Formula, System, Functional, Remark, Result
In-Ga-O in the amorphous phase (In:Ga at. ratio 2:1), "Ga atom (bonded to 5 O at 1.87 to 2.12 Å), non-defective cell, melt-quench realization 6", HSE06 on r²SCAN geometries, such values missed their lab check; a learned potential made the glass, gallium-71 quadrupolar coupling C_Q 25.7 MHz
Ga-Zn-O in the amorphous phase (Ga:Zn at. ratio 1:1), "Ga atom (bonded to 4 O; 3.40 Å from the defect) at an O vacancy with one H 2.2 Å away (charge -1; as H on metal; the missing O was bonded to 1 Ga and 3 Zn; the metals nearest to the vacant site are Ga at 1.5 Å, Zn at 1.7 Å, Zn at 1.8 Å, Zn at 2.0 Å and Ga at 3.3 Å)", r2SCAN, such values missed their lab check; a learned potential made the glass; metals trap two of the electrons, gallium-71 quadrupolar coupling C_Q -18.3 MHz; asymmetry parameter of the nuclear quadrupole interaction 0.53
Ga-Zn-O in the amorphous phase (Ga:Zn at. ratio 2:1), "Ga atom (bonded to 4 O; 3.75 Å from the defect) at an O vacancy with one H 2.2 Å away (charge -1; as H on metal; the missing O was bonded to 2 Ga and 1 Zn; the metals nearest to the vacant site are Ga at 1.2 Å, Zn at 1.9 Å, Ga at 2.4 Å, Ga at 2.7 Å and Zn at 3.1 Å)", LAK on r²SCAN geometries, such values missed their lab check; a learned potential made the glass; metals trap two of the electrons, gallium-71 quadrupolar coupling C_Q 10.3 MHz
amorphous 1:4:1 indium-gallium-zinc oxide, "Ga atom (bonded to 5 O; 3.73 Å from the defect) at an O vacancy (charge +2; the missing O was bonded to 3 Ga; nearest metals Ga at 2.4 Å, Ga at 2.7 Å, Ga at 2.9 Å, Ga at 3.3 Å and Ga at 3.5 Å)", r2SCAN, such values missed their lab check; a learned potential made the glass, gallium-71 quadrupolar coupling C_Q -10.4 MHz; asymmetry parameter of the nuclear quadrupole interaction 0.54
amorphous Ga2O3, "Ga atom (bonded to 4 O; 3.71 Å from the defect) at interstitial H (charge +1; as a hydroxyl; nearest metals Ga at 2.4 Å, Ga at 2.4 Å, Ga at 2.6 Å, Ga at 2.7 Å and Ga at 3.4 Å)", LAK on r²SCAN geometries, such values missed their lab check; a learned potential made the glass, gallium-71 quadrupolar coupling C_Q 10.9 MHz
amorphous In-Ga-Zn oxide (In:Ga:Zn = 3:2:1), "Ga atom (bonded to 4 O; 3.54 Å from the defect) at interstitial H (charge -1; as H on metal; nearest metals In at 1.8 Å, Zn at 2.1 Å, Ga at 2.7 Å, Zn at 3.1 Å and Ga at 3.5 Å)", LAK on r²SCAN geometries, such values missed their lab check; a learned potential made the glass; usually not the lowest form at this charge, gallium-71 quadrupolar coupling C_Q 20.0 MHz
amorphous Ga-Zn oxide (Ga:Zn = 1:2), "Ga atom (with a share of the trapped electrons; neighbours O at 1.83, 1.91 and 1.91 Å; nearest metal Ga at 2.52 Å; 1.5 Å from the defect) at an O vacancy with one H 2.8 Å away (charge -1; as H on metal; the missing O was bonded to 3 Ga; the metals nearest to the vacant site are Ga at 1.5 Å, Ga at 1.6 Å, Ga at 2.5 Å, Zn at 3.3 Å and Zn at 3.7 Å)", LAK on r²SCAN geometries, "such values missed their lab check; a learned potential made the glass; metals trap two of the electrons, and in HSE06 such forms are almost never as stable as charge +1", gallium-71 quadrupolar coupling C_Q -26.7 MHz; asymmetry parameter of the nuclear quadrupole interaction 0.71
amorphous Ga-Zn oxide (Ga:Zn = 5:1), "Ga atom (bonded to 5 O at 1.88 to 2.03 Å), defect-free, quenched sample 8", HSE06 on r²SCAN geometries, such values missed their lab check; a learned potential made the glass, gallium-71 quadrupolar coupling C_Q 7.7 MHz
amorphous 1:3:6 indium-gallium-zinc oxide, "Ga atom (bonded to 4 O; 3.30 Å from the defect) at interstitial H (charge -1; as a hydroxyl; nearest metals Ga at 2.5 Å, Zn at 2.7 Å, Ga at 2.8 Å, Zn at 2.9 Å and In at 2.9 Å)", LAK on r²SCAN geometries, "such values missed their lab check; a learned potential made the glass; metals trap two of the electrons, and in HSE06 such forms are almost never as stable as charge +1; includes a lasting rearrangement of the glass", gallium-71 quadrupolar coupling C_Q -15.8 MHz
In-Ga-O in the amorphous phase (In:Ga at. ratio 3:1), "Ga atom (with a share of the trapped electrons; neighbours O at 1.86, 1.92 and 2.02 Å; nearest metal In at 2.68 Å; 2.37 Å from the defect) at interstitial H (charge -1; as a hydroxyl; nearest metals Ga at 2.3 Å, Ga at 2.4 Å, In at 2.8 Å, In at 3.0 Å and In at 3.1 Å)", HSE06 on r²SCAN geometries, "such values missed their lab check; a learned potential made the glass; it may ionize in a larger cell; metals trap two of the electrons, and in HSE06 such forms are almost never as stable as charge +1", gallium-71 quadrupolar coupling C_Q -18.5 MHz; asymmetry parameter of the nuclear quadrupole interaction 0.56
amorphous In-Ga oxide (In:Ga = 1:2), "Ga atom (bonded to 4 O; to 5 O without the defect; 3.68 Å from the defect) at interstitial H (charge -1; as H on metal; nearest metals Ga at 1.6 Å, In at 2.5 Å, Ga at 2.7 Å, Ga at 2.8 Å and In at 3.5 Å)", LAK on r²SCAN geometries, such values missed their lab check; a learned potential made the glass; usually not the lowest form at this charge; includes a lasting rearrangement of the glass, gallium-71 quadrupolar coupling C_Q 13.9 MHz
a-InGaZnO4 model prepared by cooling at 3 K/ps, "Ga atom (bonded to 4 O at 1.82 to 1.86 Å) (the 2nd highest in coupling of 3 such), non-defective cell, melt-quench realization 6", HSE06 on r²SCAN geometries, "such values missed their lab check; a learned potential made the glass; the sign means little, as η is near 1", gallium-71 quadrupolar coupling C_Q -8.5 MHz
amorphous 1:1:2 indium-gallium-zinc oxide, "Ga atom (bonded to 4 O; 2.43 Å from the defect) at interstitial H (charge -1; as H on metal; nearest metals Ga at 1.7 Å, Zn at 1.8 Å, Zn at 2.3 Å, Ga at 2.4 Å and Ga at 3.5 Å)", LAK on r²SCAN geometries, such values missed their lab check; a learned potential made the glass; usually not the lowest form at this charge, gallium-71 quadrupolar coupling C_Q 16.5 MHz
amorphous 4:1:1 indium-gallium-zinc oxide, "Ga atom (bonded to 4 O; 2.97 Å from the defect) at interstitial H (charge -1; as H on metal; nearest metals Zn at 1.6 Å, In at 1.9 Å, Ga at 2.8 Å, In at 2.9 Å and Ga at 3.0 Å)", LAK on r²SCAN geometries, "such values missed their lab check; a learned potential made the glass; usually not the lowest form at this charge; includes a lasting rearrangement of the glass; the sign means little, as η is near 1", gallium-71 quadrupolar coupling C_Q 15.7 MHz
amorphous In-Ga oxide (In:Ga = 1:5), "Ga atom (bonded to 4 O; 2.71 Å from the defect) at an O vacancy (charge +2; the missing O was bonded to 1 In and 2 Ga; nearest metals Ga at 2.2 Å, In at 2.3 Å, Ga at 2.7 Å, Ga at 2.9 Å and Ga at 3.3 Å)", r2SCAN, such values missed their lab check; a learned potential made the glass, gallium-71 quadrupolar coupling C_Q 20.3 MHz; asymmetry parameter of the nuclear quadrupole interaction 0.19
Ga-Zn-O in the amorphous phase (Ga:Zn at. ratio 1:5), "Ga atom (bonded to 4 O; 3.87 Å from the defect) at interstitial H (charge -1; as a hydroxyl; nearest metals Zn at 2.5 Å, Zn at 2.5 Å, Zn at 3.3 Å, Zn at 3.4 Å and Zn at 3.6 Å)", HSE06 on r²SCAN geometries, "such values missed their lab check; a learned potential made the glass; it may ionize in a larger cell; metals trap two of the electrons, and in HSE06 such forms are almost never as stable as charge +1", gallium-71 quadrupolar coupling C_Q 11.1 MHz
amorphous 2:3:1 indium-gallium-zinc oxide, "Ga atom (bonded to 5 O; 3.55 Å from the defect) at an O vacancy (charge +2; the missing O was bonded to 1 In and 2 Ga; nearest metals Ga at 2.4 Å, In at 2.5 Å, Ga at 3.4 Å, In at 3.4 Å and Ga at 3.4 Å)", LAK on r²SCAN geometries, "such values missed their lab check; a learned potential made the glass; includes a lasting rearrangement of the glass; the sign means little, as η is near 1", gallium-71 quadrupolar coupling C_Q 12.9 MHz
amorphous In-Ga-Zn oxide (In:Ga:Zn = 1:3:2), "Ga atom (bonded to 5 O; 3.28 Å from the defect) at an O vacancy with one H 2.6 Å away (charge -1; as H on metal; the missing O was bonded to 1 Ga and 3 Zn; the metals nearest to the vacant site are Ga at 1.5 Å, Zn at 1.7 Å, Zn at 1.8 Å, Zn at 3.0 Å and Ga at 3.3 Å)", HSE06 on r²SCAN geometries, "such values missed their lab check; a learned potential made the glass; metals trap two of the electrons, and in HSE06 such forms are almost never as stable as charge +1", gallium-71 quadrupolar coupling C_Q -11.0 MHz
amorphous 1:2:1 indium-gallium-zinc oxide, "Ga atom (bonded to 4 O; 3.97 Å from the defect) at an O vacancy (charge 0; the missing O was bonded to 1 In and 2 Ga; nearest metals Ga at 1.6 Å, In at 1.9 Å, Ga at 2.4 Å, Zn at 2.8 Å and In at 3.6 Å)", HSE06 on r²SCAN geometries, such values missed their lab check; a learned potential made the glass, gallium-71 quadrupolar coupling C_Q -18.6 MHz
amorphous 5:1:3 indium-gallium-zinc oxide, "Ga atom (bonded to 4 O; 2.74 Å from the defect) at interstitial H (charge -1; as a hydroxyl; nearest metals Zn at 2.6 Å, Zn at 2.6 Å, In at 2.6 Å, In at 2.6 Å and Ga at 2.7 Å)", LAK on r²SCAN geometries, "such values missed their lab check; a learned potential made the glass; metals trap two of the electrons, and in HSE06 such forms are almost never as stable as charge +1; includes a lasting rearrangement of the glass", gallium-71 quadrupolar coupling C_Q -7.7 MHz
amorphous 2:1:2 indium-gallium-zinc oxide, "Ga atom (bonded to 5 O; 3.84 Å from the defect) at an O vacancy holding one H (charge -1; as H on metal; the missing O was bonded to 1 In, 1 Ga and 1 Zn; nearest metals Ga at 1.8 Å, Zn at 1.9 Å, Zn at 2.5 Å, In at 2.7 Å and Ga at 3.6 Å)", LAK on r²SCAN geometries, "such values missed their lab check; a learned potential made the glass; it may ionize in a larger cell; metals trap two of the electrons, and in HSE06 such forms are almost never as stable as charge +1", gallium-71 quadrupolar coupling C_Q -20.6 MHz
amorphous 1:1:4 indium-gallium-zinc oxide, "Ga atom (bonded to 4 O at 1.83 to 1.88 Å) (the lower in coupling of 2 such), non-defective cell, melt-quench realization 5", r2SCAN, such values missed their lab check; a learned potential made the glass, gallium-71 quadrupolar coupling C_Q 12.1 MHz; asymmetry parameter of the nuclear quadrupole interaction 0.89